r2SCAN run on Ca7 Cu1 F48 Mg16 (110) (space group C2/m) finished: specific surface energy = 0.79 J m⁻²
r2SCAN run on Ca1 Hf1 La1 O6 Sc1 (11-2) (space group Pc) finished: specific surface energy = 1.38 J m⁻²
r2SCAN run on N2 Sc1 Ta1 (10-11) (space group P63/mmc) finished: specific surface energy = 2.72 J m⁻²
r2SCAN run on Al2 Ca1 Li2 N2 O2 (130) (space group P42/m) finished: specific surface energy = 1.29 J m⁻²
r2SCAN run on In8 P16 Sn4 Tc1 Zn3 (101) (space group P-4m2) finished: specific surface energy = 0.74 J m⁻²
r2SCAN run on Au1 In1 Pd2 (100) (space group I4/mmm) finished: specific surface energy = 1.26 J m⁻²
r2SCAN run on O7 Re2 (010) (space group Cmc21) (remark: perhaps lowered by a distortion) finished: specific surface energy = 0.09 J m⁻²
r²SCAN+rVV10 run on Al1 In2 Pd4 Pt1 (010) (space group Pbam) finished: specific surface energy = 1.73 J m⁻²
r2SCAN run on Co4 Fe1 Mn3 Sb2 (10-14) (space group R-3m) finished: specific surface energy = 1.96 J m⁻²
PBEsol run on Hf5 N4 Te4 (201) (space group P2/m) (remark: perhaps lowered by a distortion) finished: specific surface energy = 0.63 J m⁻²
r²SCAN+rVV10 run on Ba1 La2 Te4 (111) (space group I-42d) finished: specific surface energy = 0.71 J m⁻²
r2SCAN run on In1 La3 N2 (21-30) (space group P63/mmc) (remark: perhaps lowered by a distortion) finished: specific surface energy = 0.70 J m⁻²
r2SCAN run on N5 Ta4 Ti1 (01-18) (space group R-3m) finished: specific surface energy = 2.48 J m⁻²
r2SCAN run on Al1 La2 O6 Sc1 (11-2) (space group P21/c) finished: specific surface energy = 1.31 J m⁻²
r2SCAN run on Au2 Si2 Sm1 (102) (space group I4/mmm) finished: specific surface energy = 1.08 J m⁻²
r2SCAN run on β-AgGaO2 (210) finished: specific surface energy = 1.02 J m⁻²
r2SCAN run on Gd1 H6 Li1 Rb2 (100) (space group Fm-3m) finished: specific surface energy = 0.28 J m⁻²
r²SCAN+rVV10 run on As2 Ca12 Mg6 S9 Sb4 (001) (space group C2/m) finished: specific surface energy = 0.71 J m⁻²
r2SCAN run on F20 Mg3 Zn7 (105) (space group P2/m) finished: specific surface energy = 0.62 J m⁻²
r2SCAN run on Ga2 Ir1 O6 (100) (space group Pnnm) finished: specific surface energy = 0.76 J m⁻²
r2SCAN run on O8 Pd1 Zn6 (110) (space group Fm-3m) finished: specific surface energy = 1.29 J m⁻²
r2SCAN run on Mn8CoNiPt6 (space group Cmmm), (001) surface finished: specific surface energy = 2.00 J m⁻²
r2SCAN run on Al2SF4 (space group P42/n), (101) surface finished: specific surface energy = 0.48 J m⁻²
r2SCAN run on Mo8 Nb4 Pd7 S16 Se8 (0001) (space group R3m) finished: specific surface energy = 0.22 J m⁻²